Computed values

compound & symmetry & functional & absorption cross section per particle volume (C$_{abs}$/V) for a small sphere immersed in water, 400 to 700 nm [μm²/μm³] & absorption cross section per particle volume (C$_{abs}$/V) for a small sphere immersed in water, 700 to 1350 nm [μm²/μm³] \\
\hline
Ti2Rh9Cu & P4/mmm & DFT (r2SCAN) & 8.1 & 2.5 \\
Y$_{3}$Mg$_{3}$PdGe$_{2}$ & P$\bar{6}$2m, #189 & DFT (r2SCAN) & 14 & 5.5 \\